Simulation summary

Ta2Nb2TiWN6 [P-6] by PBE → DOS within ~0.4 eV of E_F 0.141 states/eV per atom
spinel CuCo2S4 by PBE → DOS within ~0.4 eV of E_F 0.488 states/eV per atom
HfTa2Nb4N7 [Cm], +0.5% isotropic strain within the (001) plane by PBE → DOS within ~0.4 eV of E_F 0.371 states/eV per atom, strain energy E_s 0.785 meV/atom, ⟨σ_∥⟩ (tension positive) 2.480 GPa
Hf3Ta3Al6C10 [P-3m1], in the unit cell of Hf3Zr3Al6C10 by PBEsol → DOS within ~0.4 eV of E_F 0.188 states/eV per atom
AuCu3Sn4 [C2] by r2SCAN → DOS within ~0.4 eV of E_F 0.314 states/eV per atom
GeSi5C5Sn [P3m1] by GFN1-xTB (tight binding) → DOS within ~0.4 eV of E_F 0.253 states/eV per atom
Cr2MoO9 [P4/mmm], at a pressure of 5 GPa by PBEsol (remark: doubtful) → DOS within ~0.4 eV of E_F 0.467 states/eV per atom
PtNi7Ge2Si6 [Pm], +2.4% biaxial strain in the (010) plane, other dimensions held by PBEsol → DOS within ~0.4 eV of E_F 0.315 states/eV per atom, strain energy E_s 16.03 meV/atom, ⟨σ_∥⟩ (tension positive) 8.170 GPa
Mn [P4132] by LDA → DOS within ~0.4 eV of E_F 1.468 states/eV per atom
TaNb7C4N4 [C2], +0.8% biaxial strain in the (001) plane by r2SCAN+rVV10 → DOS within ~0.4 eV of E_F 0.524 states/eV per atom
GeBiSbTe4 [C2/m], biaxially strained by +1% in the (010) plane, cell otherwise fixed by LDA (remark: doubtful: the average over energy may be far from the value at the Fermi level itself, and can even change the other way) → DOS within ~0.4 eV of E_F 0.440 states/eV per atom
TaW2Mo3N6 [P3m1], +0.75% isotropic strain within the (11-20) plane by PBEsol → DOS within ~0.4 eV of E_F 0.684 states/eV per atom, strain energy E_s 1.660 meV/atom, ⟨σ_∥⟩ (tension positive) 2.985 GPa
ZrWSn2S8 [C2/m] by r2SCAN → DOS within ~0.4 eV of E_F 0.357 states/eV per atom
MnFe2Co4Ni5 [Pmmm], under uniaxial strain of +3.6% in the [001] direction by r2SCAN+rVV10 → DOS within ~0.4 eV of E_F 0.695 states/eV per atom, spin polarisation near the Fermi level -53.83 %, maximum atom-resolved spin moment 3.233 μB
TaNbW2Se8 [P-6m2] by WC → DOS within ~0.4 eV of E_F 0.380 states/eV per atom
NiAs-type CrSb [P6_3/mmc] by MS2 → DOS within ~0.4 eV of E_F 0.509 states/eV per atom, spin polarisation near the Fermi level 37.13 %, maximum atom-resolved spin moment 2.979 μB [experiment: ordered moment 2.7 μB (hexagonal, for Cr, neutron diffraction)]
TiMoTe4 [P21/m] by LDA → DOS within ~0.4 eV of E_F 0.462 states/eV per atom
SnSi7C4Ge4 [P3m1], at 20 GPa by optB88-vdW (remark: doubtful: the cells may differ in a second way, such as a distortion that only some of them made, so their differences needn't come from the stated change) → DOS within ~0.4 eV of E_F 0.269 states/eV per atom
CuWS4 [P-1] by PBE → DOS within ~0.4 eV of E_F 0.439 states/eV per atom
NbW2ReSe8 [P3m1] by PBE → DOS within ~0.4 eV of E_F 0.381 states/eV per atom, spin polarisation near the Fermi level 12.94 %, maximum atom-resolved spin moment 0.473 μB
TiTaAlC [P-6m2] by PBEsol → DOS within ~0.4 eV of E_F 0.351 states/eV per atom
Mo4S5SeTe2 [P3m1], at a pressure of 1 GPa by LDA (remark: doubtful) → DOS within ~0.4 eV of E_F 0.101 states/eV per atom
Sn3STe2 [P3m1], P3m1 order with 17% unlike pairs by PBE → DOS within ~0.4 eV of E_F 0.083 states/eV per atom, energy measured from that of the P-3m1 ordering with an unlike-pair fraction of 33% 0.461 meV/atom
TiMoSe4 [Imma] by PBEsol → DOS within ~0.4 eV of E_F 0.581 states/eV per atom
Hf5P5O2 [C2/m] by r2SCAN → DOS within ~0.4 eV of E_F 0.170 states/eV per atom
Fe7PtMnNi5 [P4mm] by PBEsol (remark: doubtful) → DOS within ~0.4 eV of E_F 0.905 states/eV per atom, spin polarisation near the Fermi level -24.23 %, maximum atom-resolved spin moment 2.602 μB
tetragonal Mo5Si3 [I4/mcm], +1.5% isotropic strain within the (110) plane by PBEsol → DOS within ~0.4 eV of E_F 0.652 states/eV per atom, strain energy E_s 8.996 meV/atom, ⟨σ_∥⟩ (tension positive) 6.790 GPa
LiFe6Ge4 [R-3m], -0.75% isotropic strain within the (0001) plane by PBEsol (remark: doubtful: the average over energy may be far from the value at the Fermi level itself, and can even change the other way) → DOS within ~0.4 eV of E_F 0.739 states/eV per atom, spin polarisation near the Fermi level -51.95 %
In5Bi3 [I4/mcm], -1.5% uniaxial strain along [110] by PBE → DOS within ~0.4 eV of E_F 0.524 states/eV per atom, strain energy E_s 0.875 meV/atom, uniaxial normal stress (compression negative) -0.475 GPa
Ag2GeO3 [Pmmn] by r2SCAN (remark: doubtful) → DOS within ~0.4 eV of E_F 0.059 states/eV per atom
SbVS4 [P-6m2], collinear AFM, moments changing sign from one (0001) plane to the next by PBE+D3(BJ) → DOS within ~0.4 eV of E_F 0.511 states/eV per atom, maximum atom-resolved spin moment 0.752 μB, total energy referenced to the ferromagnetically initialised calculation 8.53 meV per V atom
cubic Mo4GaSe8 by PBEsol (remark: doubtful) → DOS within ~0.4 eV of E_F 0.379 states/eV per atom, spin polarisation near the Fermi level -20.47 %